Crystal, Symmetry, System, Method, Remark, Result
CoAl3O6, R-3, -, HSE06, -, computed E_gap 4.85 eV
Na8GdGa6Ge5O24(CH4)(BH4), No. 3, -, r2SCAN, -, atomic volume 14.8 Å³/atom
K3DySc2O6, No. 193, (10-10) surface, r2SCAN, 4f levels left out, semi-local DFT ionization potential (IP) 3.48 eV; semilocal electron affinity χ = E_vac − EC -0.89 eV
La2AcWO6Cl3, No. 11, -, r²SCAN+rVV10, -, E_f -3.30 eV atom⁻¹